Q: What does PBEsol give for RbAgSiF6 [P312, #149]?
A: The bulk modulus K is 25 GPa.

Task: estimate the PET-MAD-S 1.6 (machine-learned potential) result for Ca2Au2AsSb [P3m1].
Answer: bulk modulus K 54 GPa

Task: estimate the PBEsol result for ZrRuFePb [F-43m, #216].
Answer: bulk modulus K 187 GPa

Q: What does PBEsol give for V4C3 [C2/m]?
A: The bulk modulus K is 252 GPa.

Q: What does PET-OMat-S (machine-learned potential) give for LaYS2 [R3m, #160]?
A: The bulk modulus K is 80 GPa.

Q: What does PBEsol give for SrAl2C2 [P-3m1]?
A: The bulk modulus K is 121 GPa.

Q: What does PET-OMat-S (machine-learned potential) give for In3Ga5N8 [P3m1, #156]?
A: The bulk modulus K is 143 GPa.

Task: estimate the PET-MAD-S 1.6+D3(BJ) (machine-learned potential) result for InAl4P4N [R3m].
Answer: bulk modulus K 91 GPa

Q: What does PET-MAD-S 1.6 (machine-learned potential) give for Fr2AsIBr4 [I4mm, #107]?
A: The bulk modulus K is 12 GPa.

Q: What does GFN1-xTB (tight binding) give for In4GaAlN6 [P3m1, #156]?
A: The bulk modulus K is 83 GPa.

Task: estimate the SevenNet-l3i5 (machine-learned potential) result for La2Ni2Ga [Immm, #71].
Answer: bulk modulus K 82 GPa

Q: What does PET-OMAD-S (machine-learned potential) give for CdGa4P4S [R3m, #160]?
A: The bulk modulus K is 75 GPa.

Task: estimate the MACE-MPA-0 (machine-learned potential) result for RbCd4P2Bi [R-3m].
Answer: bulk modulus K 33 GPa

Q: What does SevenNet-0 (machine-learned potential) give for PtAuAgIn [P4_2/mmc, #131]?
A: The bulk modulus K is 137 GPa.

Task: estimate the PET-MAD-S 1.6 (machine-learned potential) result for Mg2Cd2ZnSe5 [I-4m2, #119].
Answer: bulk modulus K 50 GPa

Q: What does PBEsol give for Cs2AuBr [R3m, #160]?
A: The bulk modulus K is 11 GPa.